According to VASP (PBEsol with hybrid band edges), 10^18.1 cm⁻³ Al-doped 4H-SiC from growth at 1300 °C and anion share 1 has a log₁₀ of the hole density in cm⁻³ of 15.95, an acceptor transition level relative to the VBM of 0.354 eV, a base-10 logarithm of the compensating charge per cubic centimeter of 13.48 and a supersaturation of the dopant of -0.388 eV.